At the r²SCAN level, orthorhombic Fe4Ni3Pt2 [Imm2, No. 44] shows a net spin moment of 1.70 μ_B/atom.
According to HISS, Li3NpS4 [C2/c] has a net spin moment of 0.25 μ_B/atom.
According to r²SCAN, FeNi2S4 [C2/m] (remark: doubtful: it relaxed to a cell whose proportions differ from the given one's by over 8%) has a net spin moment of 0.27 μ_B/atom.
At the GGA-PBEsol level, FeTi2S4 [F-43m] shows a net spin moment of 0.00 μ_B/atom.
According to TM, cubic Ti2Cu [Fd-3m, No. 227] has a net spin moment of 0.33 μ_B/atom.
At the r²SCAN level, tetragonal Mn4Pt5 [I4/mmm, No. 139] shows a net spin moment of 2.00 μ_B/atom.
According to GGA-PBEsol, orthorhombic FePt2Zn [Pmmm, No. 47] (120° spiral magnetic order) has a net spin moment of 0.00 μ_B/atom.
At the GGA-PBEsol level, a sheet of CrOCl (+0.5% uniaxial strain in its plane, at right angles to a shortest lattice vector) shows a net spin moment of 1.00 μ_B/atom.
According to GGA-PBEsol, orthorhombic MgFeIr [Imma, No. 74] (udud magnetic order) has a net spin moment of 0.00 μ_B/atom.
According to PBEsol+SOC, hexagonal TiCr2AlC2 [P6_3/mmc, No. 194] (under 5 GPa pressure) has a net spin moment of 0.12 μ_B/atom.
According to TM, tetragonal Fe2InSi [P4/mmm, No. 123] (AFM, alternating (100) planes) has a net spin moment of 0.00 μ_B/atom.
According to r²SCAN, hexagonal Co6In2SnSb [P-6m2, No. 187] has a net spin moment of 0.83 μ_B/atom.